According to r2SCAN+rVV10, the etch step *RuF2 + *F → RuF3(g) (the Ru is an adatom, and takes F from the terrace) on Ru(10-10) with 4.4 F per nm² on its terrace (0.92 nm² cell) (remark: not checked against measurements; its electronic state is in doubt; r2SCAN+rVV10's magnetism here may be an artefact; the open-shell product is less sure) has an E_des(product) of 4.71 eV.
At the HSE06-D3(BJ)//r2SCAN+rVV10 with a CCSD(T) cluster correction level, the etch step (*O)2Si(OH)2 + H2O(g) + H2O(g) → (*O)Si(OH)3 + *OH + H2O(g) (H2O breaking the Si-O back bond, with a second H2O as the proton's relay; once the site has reacted with 1 H2O) on α-cristobalite SiO2(101) with 4.9 NH2 per nm² (1.63 nm² cell) (remark: not checked against measurements; a better way to the gas may need less; the surface is metastable, as it has a lower form) shows an E_des of the gaseous product of 0.69 eV.